DFT results

| Formula | Symmetry | Case | Method | Remark | Result |
|---|---|---|---|---|---|
| Sr3Co2O6 | I4/mmm | - | r2SCAN+rVV10 | - | density of states within about 0.4 eV of the Fermi level 0.513 states/eV per atom; spin polarisation near the Fermi level -69.95 %; largest spin moment on one atom 2.450 μB |
| Ti2WPd | Immm | - | optPBE-vdW | - | density of states within about 0.4 eV of the Fermi level 0.601 states/eV per atom |
| Ta3AgAu | I4mm | - | optB88-vdW | - | density of states within about 0.4 eV of the Fermi level 0.604 states/eV per atom |
| Cr2InB2 | Cmmm | - | HSE06 hybrid DFT | - | density of states within about 0.4 eV of the Fermi level 0.497 states/eV per atom; shear modulus (Hill average) 90.03 GPa; Young's modulus (Hill average) 236.2 GPa; highest zone-centre vibration of the computed cell 888.7 cm⁻¹; Poisson's ratio (Hill average) 0.312; longitudinal speed of sound in a polycrystal 6.585 km/s |
| MgSn2As2 | C2/m | - | r2SCAN meta-GGA | - | density of states within about 0.4 eV of the Fermi level 0.247 states/eV per atom |
| LaZr2Ga2 | Fmmm | - | DFT-LDA | - | density of states within about 0.4 eV of the Fermi level 1.133 states/eV per atom |
| Y3HfAl8 | P3m1 | cell parameters taken from Sc3HfAl8 | DFT (PBEsol) | - | density of states within about 0.4 eV of the Fermi level 0.496 states/eV per atom |
| Si5C | P-6m2 | - | DFT-LDA | - | density of states within about 0.4 eV of the Fermi level 0.125 states/eV per atom |
| Ti4Si3GeS4 | I-42m | - | AM05 | - | density of states within about 0.4 eV of the Fermi level 0.263 states/eV per atom |
| CaYZn | Cm | - | vdW-DF3-opt2 | - | density of states within about 0.4 eV of the Fermi level 0.959 states/eV per atom |
| Ba2Br5 | Ibam | ε_biax = -2.25% in the (001) plane, all other strains zero | DFT (PBEsol) | - | density of states within about 0.4 eV of the Fermi level 0.208 states/eV per atom; energy relative to the unstrained cell 6.947 meV/atom; mean in-plane stress, positive in tension -1.687 GPa |
| CsCl-type RuSi | - | - | DFT-LDA | - | density of states within about 0.4 eV of the Fermi level 0.147 states/eV per atom |
| Mo2Pd5Ir | Amm2 | - | DFT (PBEsol) | - | density of states within about 0.4 eV of the Fermi level 0.834 states/eV per atom; shear modulus (Hill average) 97.07 GPa; Young's modulus (Hill average) 258.6 GPa; highest zone-centre vibration of the computed cell 233.2 cm⁻¹; energy of mixing from MoIr3 and MoPd3 in the P63/mmc structure 13.36 meV/atom; Poisson's ratio (Hill average) 0.332 |
| WB2 | Cmmm | - | r2SCAN+rVV10 | - | density of states within about 0.4 eV of the Fermi level 0.423 states/eV per atom |
| C3Si5Ge8 | R3m | - | r2SCAN+rVV10 | - | density of states within about 0.4 eV of the Fermi level 0.067 states/eV per atom |
| Ba2HfZrAu4Ga4 | Imm2 | - | WC | - | density of states within about 0.4 eV of the Fermi level 0.457 states/eV per atom |
| Sc3CoAl3SiGe | P-6 | - | WC | - | density of states within about 0.4 eV of the Fermi level 0.361 states/eV per atom |
| Ti2MoZr6N3 | C2/m | under uniaxial strain of -3% in the [010] direction | HSE06 hybrid DFT | - | density of states within about 0.4 eV of the Fermi level 0.498 states/eV per atom; energy relative to the unstrained cell 6.963 meV/atom; uniaxial stress, positive in tension -4.303 GPa |
| HgBe3S2Te2 | Cm | - | DFT-LDA | - | density of states within about 0.4 eV of the Fermi level 0.169 states/eV per atom |
| Ca3Cd2Al | P4/mmm | - | HSE06 hybrid DFT | - | density of states within about 0.4 eV of the Fermi level 0.475 states/eV per atom; highest zone-centre vibration of the computed cell 209.9 cm⁻¹ |
| PdNi2Zn3 | P4/mmm | - | DFT (PBEsol) | - | density of states within about 0.4 eV of the Fermi level 0.356 states/eV per atom |
| Zr2SnPtSe8 | P3m1 | (0001) biaxial strain, ε = +3% | DFT-LDA | - | density of states within about 0.4 eV of the Fermi level 0.168 states/eV per atom |
| ZrTiGe | P4/nmm | - | HSE06 hybrid DFT | - | density of states within about 0.4 eV of the Fermi level 0.607 states/eV per atom |
| TiNbRu2 | C2/m | - | DFT (PBEsol) | - | density of states within about 0.4 eV of the Fermi level 1.124 states/eV per atom |
| LuSc3B8 | P6/mmm | - | DFT (PBEsol) | - | density of states within about 0.4 eV of the Fermi level 0.293 states/eV per atom; shear modulus (Hill average) 197.6 GPa; Young's modulus (Hill average) 444.0 GPa; elastic constant C11 495.9 GPa; elastic constant C12 50.41 GPa; elastic constant C13 76.62 GPa |
| SnTi3S8 | C2/m | - | rVV10 | - | density of states within about 0.4 eV of the Fermi level 0.212 states/eV per atom |
| Ti3C2Si MAX phase | - | - | r2SCAN+SOC | - | density of states within about 0.4 eV of the Fermi level 0.300 states/eV per atom |
| NiSn2 | Fm-3m | - | r2SCAN+rVV10 | doubtful | density of states within about 0.4 eV of the Fermi level 0.331 states/eV per atom |
| Ruddlesden-Popper Sr3Fe2O6 | I4/mmm | - | DFT (PBEsol) | not the ground state | density of states within about 0.4 eV of the Fermi level 0.418 states/eV per atom; spin polarisation near the Fermi level -64.04 %; largest spin moment on one atom 3.236 μB |
| Ti6TaAlC4 | P-6m2 | - | DFT-LDA | - | density of states within about 0.4 eV of the Fermi level 0.486 states/eV per atom |
| In3AsSeS | C2 | - | DFT (PBEsol) | - | density of states within about 0.4 eV of the Fermi level 0.275 states/eV per atom; highest zone-centre vibration of the computed cell 184.9 cm⁻¹ |
| Fe6Al3VSi2 | Cmmm | - | r2SCAN meta-GGA | - | density of states within about 0.4 eV of the Fermi level 0.697 states/eV per atom |